r²SCAN+rVV10 predicts that a short-circuited Pd(001)/PbZr0.5Ti0.5O3(001)/Pd(001) capacitor with a tetragonal P4mm film (17 cation planes thick, ending in (Zr,Ti)O2, ordered alloy, fcc Pd strained to fit the film, abrupt single-domain model, at the interface that the polarization points away from) (remark: not checked against measurements) has an areal density of O(film)–Pd(electrode) contacts of 12.6 per nm², a minimum distance between O in the film and Pd in the electrode of 2.08 Å, a mean separation of film O and electrode Pd atoms in contact across the interface of 2.08 Å, an areal density of Zr(film)–Pd(electrode) contacts of 12.6 per nm², a minimum distance between Zr in the film and Pd in the electrode of 3.06 Å and a mean separation of film Zr and electrode Pd atoms in contact across the interface of 3.06 Å.